DFT results

[ωB97X-D3(BJ)] product complex of the gas-phase ligand exchange Pt(MeCp)(CH3)3 + BH3 → PtH(MeCp)(CH3)2 + BH2CH3, calculated as a singlet: B-C distance (bond that the reaction forms) = 1.59 Å, B-C Mayer bond order (bond that the reaction forms) = 1.12
[ωB97X-D3(BJ)] gaseous Se(SH), name: (sulfanyl)selenium: Hirshfeld charge on the Se atom = -0.06 e, Hirshfeld charge on the sulfanyl ligand = 0.06 e, Hirshfeld spin population on the Se atom = 0.74, Hirshfeld spin population on the sulfanyl ligand = 0.25
[HSE06 hybrid DFT] adatom of H on the S face on free-standing monolayer WSSe (Janus 2H) (remark: the same atoms are lower as another defect; such sites, shapes and spins missed their lab check): net spin moment (charge +1) = 0.0 μB, distance from the H atom to its nearest neighbour, S (charge +1) = 1.35 Å, height of the H atom above the sheet's outer atomic plane (charge +1) = 1.25 Å, Bader charge of the H atom (charge +1) = 0.10 e, net spin moment (charge 0) = 1 μB, distance from the H atom to its nearest neighbour, S (charge 0) = 1.40 Å
[ωB97M(2)//PBE0-D3(BJ)] gas-phase reaction PCl3 + NH3 → PCl2(NH2) + HCl (remark: not checked against measurements): reaction enthalpy at 298 K = -5.4 kJ/mol
[ωB97M-V//ωB97X-D3(BJ)] gas-phase dissociative electron attachment e⁻ + IrCp(CO)(OH2) → Ir(CO)(OH2) + Cp⁻ (remark: not checked against measurements): thermochemical threshold energy at 0 K = 1.06 eV
[r2SCAN+rVV10] H/Ru(0001) (1 ML, fcc hollow), surface Ru atom (bonded to 2 H and 9 Ru, and to C of the adsorbate; 0.1 Å above the adsorbate-free surface's top heavy atom) beside intact adsorbed 3-hexyne, θ = 0.99 nm⁻² (remark: at best metastable, as a reacted form is lower; a bond of the surface opens): shortest bond length Ru-H = 1.79 Å, longest bond length Ru-H = 1.82 Å, shortest bond length Ru-Ru = 2.61 Å, longest bond length Ru-Ru = 2.77 Å, bond length Ru-C (to the adsorbate) = 2.07 Å
[HSE06-D3(BJ)//r2SCAN+rVV10 with a ωB97M-V cluster correction] β-Si3N4(0001) with 6.0 NH2 and 6.0 NH per nm², reaction N-SiH2(NEt2)* + H → N-SiH2* + HNEt2 (ligand's removal by a hydrogen atom; following N-H* + SiH2(NEt2)2 → N-SiH2(NEt2)* + HNEt2; the grafted Si is bonded to one NH of the surface), 1.50 nm² cell (remark: not checked against measurements; includes a rearrangement after desorption; the saddle covers only part of the step): overall barrier (largest rise from any state to a later one, desorption included) = 0.59 eV
[DFT (PBEsol)] C_Si substitutional defect at the coincidence-site-lattice interface of Si-terminated CoSi₂(111) with β-phase Si₃N₄(0001), area per solute 0.49 nm², supercell with 4:1 surface cells, rotation angle 0°, in-plane strains in Si₃N₄ of -1.2% and -1.2% (remark: the same calculation in r2SCAN missed its lab check; an idealized interface, with no sites tried inside the Si3N4; the fracture surfaces are metastable): Rice-Wang change in the work of separation per solute atom (negative if embrittling) (solute on the CoSi2 fracture surface) = 0.36 eV
[scalar-relativistic r2SCAN] an isolated pair of neutral As atoms, lowest electronic state found, spin-unrestricted: expectation value of S² (1.2 Å apart) = 0.00, expectation value of S² (1.3 Å apart) = 0.00, expectation value of S² (1.4 Å apart) = 0.00, expectation value of S² (1.5 Å apart) = 0.00, expectation value of S² (1.6 Å apart) = 0.00, expectation value of S² (1.8 Å apart) = 0.00
[DFT-LDA] W-doped monoclinic Hf₀.₅Zr₀.₅O₂ (P21/c) with 12.5% of cation sites doped and charge-compensating cation vacancies on 6.25% of cation sites, cell and ions relaxed to zero stress, single Zr₁₄Hf₁₂W₄O₆₄ SQS cell (remark: not checked against measurements): shortest edge of the pseudocubic cell = 5.051 Å, middle edge of the pseudocubic cell = 5.136 Å, longest edge of the pseudocubic cell = 5.209 Å
[r2SCAN+rVV10] thiophene adsorbed on amorphous SiO2 with 4.1 F per nm², molecular adsorption, coverage 0.69 nm⁻² (remark: one small patch, and a learned potential made the glass; the surface is metastable, as it has a lower form): shortest nonbonded distance from adsorbate S to surface O = 3.44 Å
[r2SCAN with HSE06 band edges] beta-Ga₂O₃ (C2/m, monoclinic), Pt at an interstitial site, under the most favourable growth conditions for the dopant, Δμ_Pt = 0 eV relative to the elemental phase (remark: a lower state may be missing; the defect may not keep this charge in a larger cell; an unsure finite-size correction; not checked against measurements): formation energy with Fermi level at valence band top (charge +6) = -2.57 eV
[LAK on r2SCAN geometries] amorphous multicomponent oxide with In, Ga and Zn cations in a mole ratio of 2:1:2, O atom (bonded to 2 In and 2 Zn; 3.00 Å from the defect) at an O vacancy (charge 0; the missing O was bonded to 3 In and 1 Ga; nearest metals Ga at 1.6 Å, In at 1.9 Å, In at 2.4 Å, In at 2.4 Å and Ga at 3.5 Å) (remark: such values missed their lab check; a learned potential made the glass): quadrupole coupling C_Q of ¹⁷O = -1.71 MHz
[B2GP-PLYP-D3(BJ)//ωB97X-D3(BJ)] gaseous BCl2(NEtMe), name: dichloro(ethylmethylamino)borane (remark: not checked against measurements; the ion is at best metastable): anion vertical detachment energy = 0.61 eV
[ωB97M-V/SMD//B3LYP-D4] reaction in water in which the HO₂⁻ anion oxidizes the Ge–H bond of the Ge cluster model Ge(GeH₃)F₂-H, stepwise oxidative pathway, 1 M etchant, 3 added explicit waters (remark: this method missed its lab check): Gibbs energy of the reactant complex relative to the separated reactants (25 °C) = 18.6 kJ/mol, Gibbs energy of the intermediate relative to the separated reactants (adduct, 25 °C) = -29.3 kJ/mol, Gibbs energy of the product complex relative to the separated reactants (25 °C) = -429.0 kJ/mol
[scalar-relativistic r2SCAN] isolated neutral Sc–Pt diatomic system, most stable electronic state found: highest occupied orbital energy (0.7 Å apart) = -2.98 eV, highest occupied orbital energy (0.8 Å apart) = -2.77 eV, highest occupied orbital energy (0.9 Å apart) = -2.83 eV, highest occupied orbital energy (1 Å apart) = -2.93 eV, highest occupied orbital energy (1.1 Å apart) = -2.96 eV, highest occupied orbital energy (1.2 Å apart) = -2.93 eV
[r2SCAN with semicore states] amorphous form of InGaZnO₄, Zn atom (bonded to 5 O at 2.05 to 2.22 Å), no defects, quench #6 (remark: such values missed their lab check; a learned potential made the glass): quadrupole coupling C_Q of ⁶⁷Zn = 16.3 MHz
[harmonic transition-state theory on optB88-vdW//rev-vdW-DF2] Langmuir–Hinshelwood step CuCl(ad) + Al(CH₃CH(CH₂)CH₃)3(ad) → Cu(ad) + Al(CH₃CH(CH₂)CH₃)3Cl(ad) on Al-terminated θ-CuAl₂(001) (remark: the same calculation in rev-vdW-DF2 missed its lab check on barriers; only an estimate, as no saddle converged; further bonds break past the saddle): log10 of the forward rate constant in s⁻¹ (200 °C, per site at unit coverages) = 0.5, log10 of the forward rate constant in s⁻¹ (300 °C, per site at unit coverages) = 2.4, log10 of the forward rate constant in s⁻¹ (400 °C, per site at unit coverages) = 3.7
[PBEsol on HSE06 geometries] HfZrO4 (Pc), Ti on Hf's site, polar orthorhombic phase, Hf and Zr in alternate (001) planes, charge +1, spin 1/2, about C1 symmetry, nucleus: Hf with 7 O at 2.02 to 2.52 Å, 4.66 Å from the atom with the most spin (remark: hardly checked against measurements for such a metal; a lower, rearranged state exists; the isotropic part lacks core polarization): isotropic ¹⁷⁷Hf hyperfine coupling a = -2.51 MHz, axial ¹⁷⁷Hf hyperfine coupling b (A∥ = a + 2b) = 0.95 MHz
[r2SCAN+rVV10] H-terminated Si(100)-(2×1) with one H per dimer atom, reaction Si-H* + AlMe2(OiPr) → Si-Me* + AlHMe(OiPr) (ligand's swap with surface hydrogen), simulation box cross-sectional area: 1.18 nm2 (remark: its k-points omit Γ, so the gap may be too wide): highest occupied level of the slab (before the step, relative to vacuum) = -5.25 eV, lowest unoccupied level of the slab (before the step, relative to vacuum) = -3.56 eV, highest occupied level of the slab (after the step, with any gaseous product gone, relative to vacuum) = -5.09 eV
[PBE0-D3(BJ)//ωB97X-D3(BJ)] the gas-phase dissociative ionization e⁻ + AsOBr → AsO + Br⁺ + 2 e⁻ (remark: not checked against measurements): thermochemical threshold energy at 0 K = 14.69 eV
[RPBE ΔSCF on r2SCAN+rVV10 geometries] clean RuAl(110) surface, I atom (bonded to 2 Ru and Al of the surface) of reacted SiH2I2 (split into SiH (on Ru), H (on Ru), I (on Ru) and I (on Al and Ru)), θ = 1.00 nm⁻² (remark: its lab check passed, but had no case like this; other products may be lower): core-level I 3d5/2 binding energy (from the Fermi level, calibrated to one measured line) = 619.59 eV
[HSE06 ΔSCF on r2SCAN geometries] amorphous Ga-Zn oxide (Ga:Zn = 1:2), O atom (of those within 4 Å) whose 1s level changes most at interstitial H (charge -1) (remark: not checked against measurements; a learned potential made the glass; without the cell's charged background, about 0.2 eV higher per unit of positive charge; some sites include a lasting rearrangement of the glass; most sites probably have a lower form): core-level O 1s binding-energy shift (relative to its element's mean in the defect-free film, mean over 8 sites) = -0.14 eV, core-level O 1s binding-energy shift (relative to its element's mean in the defect-free film, lowest of 8 sites) = -0.74 eV, core-level O 1s binding-energy shift (relative to its element's mean in the defect-free film, highest of 8 sites) = 0.12 eV
[ωB97M-V/SMD//B3LYP-D4] aqueous cleavage of the Sb-O bond of Sb(OH)2-OSb(OH)2 (a cluster model of the native oxide of a III-V compound of Sb) by OH⁻, 3 additional explicit water molecules, 1 M etchant, associative mechanism (remark: this method missed its lab check): Gibbs energy barrier at 25 °C (largest rise from the reactants or any minimum reached first) = 26.1 kJ/mol, log10 of the Eyring rate per bond in s⁻¹ (25 °C, 1 mol/L of etchant) = 8.2, log10 of the second-order Eyring rate constant per bond in L mol⁻¹ s⁻¹ (25 °C, dilute limit) = 8.2
[HSE06 hybrid DFT] Sn replacing Ga near the interface of an amorphous HfO₂ layer on amorphous InGaZnO₄, 3.3 Å into the amorphous InGaZnO4 from interface 1, at a site bonded to 4 O, Fermi level at the VBM of amorphous InGaZnO4, against grey Sn and α-Ga (remark: one site in one model; includes a wider rearrangement of the stack; not converged with the cell's size; a hybrid's energy for a metal is a doubtful reference; not checked against measurements): formation energy (charge +1) = -1.54 eV
[transition-state theory on r2SCAN+rVV10] Ge(100)-(2×1):H with one H per dimer atom, SnCl4 adsorbed, at a gas pressure of 10 Pa, in a 1.28 nm² simulation cell (remark: not checked against measurements): log10 of the equilibrium fractional coverage by the intact molecule, ignoring reactions (250 °C) = -8.6
[RPBE] Ru/a-TiN/Ru junction with an approximately 5 Å film of melt-quenched TiN between hcp Ru(0001) slabs, best of 3 small samples by total energy, bottom/middle/top order, close-packed rows ∥ close-packed rows (remark: the same calculation in r2SCAN missed its lab check; a learned potential made the glass; the film has reacted with the leads): rigid work of separation (at the weakest rigid cut) = 3.44 J/m², relaxed work of separation (at the weakest rigid cut) = 2.46 J/m², rigid work of separation (between the lower Ru and the TiN) = 3.44 J/m², rigid work of separation (between the TiN and the upper Ru) = 3.97 J/m²
[r2SCAN+rVV10] short-circuited metal-ferroelectric-metal capacitor of P4mm BaTiO₃(001) with SrO-terminated SrRuO₃(001) as the metal, 17 cation planes thick, ending in TiO2, cubic perovskite SrRuO3 strained to fit the film, abrupt single-domain model, with Zr in place of all the outermost cations at its top interface, polarized away from the top interface, at the interface that the polarization points toward (remark: not checked against measurements): areal density of contacts from the film's Ti to the electrode's Sr = 25.4 per nm², shortest length of contacts from the film's Ti to the electrode's Sr = 3.40 Å, mean length of contacts from the film's Ti to the electrode's Sr = 3.40 Å, areal density of contacts from the film's Ba to the electrode's Sr = 6.4 per nm², shortest length of contacts from the film's Ba to the electrode's Sr = 3.97 Å, mean length of contacts from the film's Ba to the electrode's Sr = 3.97 Å
[B2GP-PLYP-D3(BJ)//ωB97X-D3(BJ)] the gas-phase ion-pair formation e⁻ + Ir(CO)(N2) → Ir(N2)⁻ + CO⁺ + e⁻ (remark: not checked against measurements; a ground state's spin is unsure): thermochemical threshold energy at 0 K = 15.58 eV
[optB88-vdW//rev-vdW-DF2] the reaction NbBr5(g) + 7 SiH4(g) → NbSi2(s) + 5 SiH3Br(g) + 13/2 H2(g) (remark: this method missed its lab check, putting depositions too far uphill): electronic reaction energy = -1.41 eV, reaction free energy with each gas at 1 bar (200 °C) = -3.48 eV, reaction free energy with each gas at 1 bar (300 °C) = -3.88 eV, reaction free energy with each gas at 1 bar (400 °C) = -4.29 eV
[B2GP-PLYP-D3(BJ)//ωB97X-D3(BJ)] gas-phase dissociative ionization e⁻ + NiCl2(NHMe2) → NiCl(NHMe2)⁺ + Cl + 2 e⁻ (remark: not checked against measurements): thermochemical threshold energy at 0 K = 10.89 eV
[ωB97X-D3(BJ)] gaseous WF4⁻, doublet, anion of: tungsten tetrafluoride: zero-point energy = 0.191 eV, lowest harmonic wavenumber = 125 cm-1, highest harmonic wavenumber = 646 cm-1